- perovskite-type Mn4C, -1% biaxial strain in the (111) plane: optB86b-vdW (remark: doubtful) net magnetic moment 0.03 μB/atom
- ordered MnS0.5Te0.5 (P-6m2, hexagonal), +2.4% shear strain between [11-20] and [0001]: PBE net magnetic moment 0.00 μB/atom
- ScBiFe2O6 (R3, rhombohedral): revTPSS net magnetic moment 0.00 μB/atom
- ZrNiSb (Pnma, orthorhombic): PBE net magnetic moment 0.00 μB/atom
- MnFe2Co4Ni5 (Pmmm, orthorhombic), +3.6% uniaxial strain along [001]: PBEsol net magnetic moment 1.39 μB/atom
- Cs4Mg3CoF12 (R-3m, rhombohedral): r2SCAN net magnetic moment 0.15 μB/atom
- VOCl (vanadium oxymonochloride), 2D form, -1.2% biaxial strain in its plane: LDA net magnetic moment 0.67 μB/atom
- GdYNi10 (Pmmm, orthorhombic): PBE+U net magnetic moment 0.32 μB/atom
- La2ScFeO6 (R-3, rhombohedral): PBE net magnetic moment 0.50 μB/atom
- FeSi (iron monosilicide) (P63/mmc, hexagonal): PBE net magnetic moment 0.76 μB/atom; vs experiment: FeSi (phase not stated): saturation moment per atom 0.1 μB (5 K, disordered alloy, per Fe atom, magnetisation measurements)
- Cd2Cr2MnO8 (Cm): r2SCAN net magnetic moment 0.54 μB/atom
- KMn2Nb3O10 (P4/mmm): r2SCAN net magnetic moment 0.62 μB/atom
- Cu3Au-type PtNi3: LDA net magnetic moment 0.53 μB/atom; vs experiment: saturation moment per atom 0.415 μB (Cu3Au type, 0 K, ordered state)
- FeCo2 (P-6m2, hexagonal), at 12 GPa: PBEsol (remark: doubtful: a reported test of magnetic order or of stability may not show what is said of it) net magnetic moment 0.56 μB/atom
- Ba2LaFe3O9 (P-3m1, trigonal): PBE net magnetic moment 0.68 μB/atom
- Fe3Co4Pt (I4/mmm): RPBE net magnetic moment 1.88 μB/atom
- RuCo3Cu2 (Pmmm, orthorhombic): WC net magnetic moment 0.87 μB/atom
- MnTiCl6, sheet: PBE net magnetic moment 0.62 μB/atom
- VSnS4, sheet, +2% uniaxial strain in its plane, at right angles to a shortest lattice vector: PBE net magnetic moment 0.12 μB/atom
- Ba2FeNbO6 (barium ferroniobate) (P4/mmm, tetragonal): r2SCAN+rVV10 (remark: not the ground state) net magnetic moment 0.47 μB/atom
- VNbO4 (Cmmm), +3% uniaxial strain along [010]: PBE net magnetic moment 0.31 μB/atom
- LiCo3O6 (C2/m, monoclinic), +1% biaxial strain in the (001) plane: vdW-DF-C09 net magnetic moment 0.20 μB/atom
- manganese aluminium boride MAB phase: PBE net magnetic moment 0.16 μB/atom
- MnSnS3 (R3m): vdW-DF-C09 net magnetic moment 0.55 μB/atom
- Sc2MnBiO6 (R3, rhombohedral): PBEsol net magnetic moment 0.40 μB/atom
- VSnTe4 (P3m1, trigonal): LDA net magnetic moment 0.25 μB/atom
- CdMnTe2 (P3m1, trigonal): mBJ (remark: not the ground state) net magnetic moment 1.25 μB/atom
- CuVSe2 (R-3m, rhombohedral), on the lattice of NaVSe2: PBEsol net magnetic moment 0.50 μB/atom
- Mg4ReN4 (P-43m, cubic), +1.5% biaxial strain in the (001) plane: PBEsol net magnetic moment 0.21 μB/atom
- CoNiB (Fmmm), at 4 GPa: PBEsol net magnetic moment 0.17 μB/atom
- Fe3MnPtNi (P4mm): PBEsol (remark: doubtful) net magnetic moment 1.01 μB/atom
- TiNb3Co4 (P4/mmm, tetragonal), +2% biaxial strain in the (001) plane: PBE net magnetic moment 0.73 μB/atom